Computed values

Q: What does r2SCAN+rVV10 give for a perovskite SrTiO3 supercell of 8 formula units with 1 Ti replaced by Sr and 1 O removed (lowest-energy configuration found, zero stress, space group P1) (remark: not checked against measurements)?
A: The normalized projection of the VBM onto O atoms is 0.94, the normalized projection of the VBM onto Sr atoms is 0.05, the normalised weight w_Ti at the conduction band edge is 0.90 and the normalised weight w_O at the conduction band edge is 0.08.

Q: What does r2SCAN+rVV10 give for lanthanum-doped TiO2 anatase (2 La in place of titanium and 1 vacant oxygen site in 8 formula units) (lowest-energy configuration found, zero stress, space group P1) (remark: not checked against measurements; the anatase cell is probably only metastable; the anatase cell is partly reconstructed)?
A: The normalized projection of the VBM onto O atoms is 0.93, the normalized projection of the VBM onto Ti atoms is 0.06 and the normalised weight w_Ti at the conduction band edge is 0.97.

Q: What does r2SCAN+rVV10 give for the RP-type layered perovskite Ba2HfO4 ((001) layer biaxially strained by 0%, I4/mmm space group) (remark: not checked against measurements)?
A: The normalized projection of the VBM onto O atoms is 0.92, the normalized projection of the VBM onto Ba atoms is 0.05, the normalised weight w_Ba at the conduction band edge is 0.93 and the normalised weight w_O at the conduction band edge is 0.07.

Q: What does r2SCAN+rVV10 give for rutile TiO2 with 2 Nd for Ti and 1 O vacancy in 16 formula units (lowest arrangement found, stress-free, space group P1) (remark: not checked against measurements; the rutile cell is partly reconstructed; the rutile cell can't hold a distortion that may lower it; 4f levels left out)?
A: The normalized projection of the VBM onto O atoms is 0.98, the normalised weight w_Ti at the conduction band edge is 0.94 and the normalised weight w_O at the conduction band edge is 0.06.

Task: estimate the r2SCAN+rVV10 result for a rutile TiO2 supercell (8 formula units) containing 1 oxygen vacancy and 1 Mg substituting for Ti ((110) film strained to lattice-match SnO2, minimum-energy configuration among those sampled, P1 space group) (remark: not checked against measurements; for one orientation of the dopants).
Answer: normalized projection of the VBM onto O atoms 0.97, normalised weight w_Ti at the conduction band edge 0.95 and normalised weight w_O at the conduction band edge 0.05

Q: What does r2SCAN+rVV10 give for barium-doped TiO2 anatase (1 Ba in place of titanium and 1 vacant oxygen site in 16 formula units) (lowest-energy configuration found, zero stress, space group P1) (remark: not checked against measurements; the anatase cell is partly reconstructed)?
A: The normalized projection of the VBM onto O atoms is 0.95 and the normalised weight w_Ti at the conduction band edge is 0.96.

Q: What does r2SCAN+rVV10 give for Ruddlesden-Popper-type Sr3Ti2O7 with 2 La and 2 Sc substituting for Sr and Ti, respectively, per 2 formula units (space group P-1, lowest-energy configuration sampled, fully relaxed at zero pressure) (remark: not checked against measurements)?
A: The normalized projection of the VBM onto O atoms is 0.94, the normalised weight w_Ti at the conduction band edge is 0.71, the normalised weight w_Sc at the conduction band edge is 0.16 and the normalised weight w_O at the conduction band edge is 0.06.

Q: What does r2SCAN+rVV10 give for a perovskite SrTiO3/BaTiO3 (111) superlattice (2 and 2 cation planes in turn, stress-free, space group Cm) (remark: not checked against measurements)?
A: The normalized projection of the VBM onto O atoms is 0.99, the normalised weight w_Ti at the conduction band edge is 0.91 and the normalised weight w_O at the conduction band edge is 0.06.

Task: estimate the r2SCAN+rVV10 result for a rutile TiO2/SnO2 (001) superlattice (3 and 3 cation planes in turn, stress-free, space group Amm2) (remark: not checked against measurements).
Answer: normalized projection of the VBM onto O atoms 0.99, normalised weight w_Ti at the conduction band edge 0.88, normalised weight w_O at the conduction band edge 0.06 and normalised weight w_Sn at the conduction band edge 0.06

Q: What does r2SCAN+rVV10 give for a perovskite SrTiO3 supercell of 4 formula units with 2 Ti replaced by Er and 1 O removed (most stable of the arrangements considered, mechanically free, symmetry Pm) (remark: not checked against measurements; 4f levels left out)?
A: The normalized projection of the VBM onto O atoms is 0.71, the normalized projection of the VBM onto Er atoms is 0.28, the normalised weight w_Ti at the conduction band edge is 0.56, the normalised weight w_O at the conduction band edge is 0.24 and the normalised weight w_Sr at the conduction band edge is 0.17.

Q: What does r2SCAN+rVV10 give for the RP-type layered perovskite Sr2HfO4 ((001) layer biaxially strained by +2%, P42/ncm space group) (remark: not checked against measurements)?
A: The normalized projection of the VBM onto O atoms is 0.93, the normalized projection of the VBM onto Sr atoms is 0.05, the normalised weight w_Hf at the conduction band edge is 0.80 and the normalised weight w_Sr at the conduction band edge is 0.17.

Q: What does r2SCAN+rVV10 give for rutile TiO2 with 2 Y for Ti and 1 O vacancy in 8 formula units (lowest arrangement found, (110) film at +2% biaxial strain, space group Imm2) (remark: not checked against measurements; for one orientation of the dopants)?
A: The normalized projection of the VBM onto O atoms is 0.99, the normalised weight w_Ti at the conduction band edge is 0.93 and the normalised weight w_O at the conduction band edge is 0.05.

Q: What does r2SCAN+rVV10 give for perovskite LaAlO3 ((001) film at 0% biaxial strain, space group C2/c) (remark: not checked against measurements; its symmetry isn't settled)?
A: The normalized projection of the VBM onto O atoms is 0.96, the normalised weight w_La at the conduction band edge is 0.87 and the normalised weight w_O at the conduction band edge is 0.12.

Q: What does r2SCAN+rVV10 give for Al-substituted rutile TiO2 (12-f.u. supercell, 4 Al_Ti, 2 oxygen vacancies) (lowest arrangement found, stress-free, space group Pmma) (remark: not checked against measurements)?
A: The normalized projection of the VBM onto O atoms is 0.99, the normalised weight w_Ti at the conduction band edge is 0.88 and the normalised weight w_O at the conduction band edge is 0.09.

Task: estimate the r2SCAN+rVV10 result for Ruddlesden-Popper Sr2TiO4 with 4 Ba for Sr in 4 formula units (lowest arrangement found, stress-free, space group P4/nmm) (remark: not checked against measurements).
Answer: normalized projection of the VBM onto O atoms 0.95 and normalised weight w_Ti at the conduction band edge 0.96

Task: estimate the r2SCAN+rVV10 result for Ruddlesden-Popper Ca3Sn2O7 (stress-free, space group Cmc21) (remark: not checked against measurements).
Answer: normalized projection of the VBM onto O atoms 0.93, normalised weight w_O at the conduction band edge 0.48, normalised weight w_Sn at the conduction band edge 0.37 and normalised weight w_Ca at the conduction band edge 0.15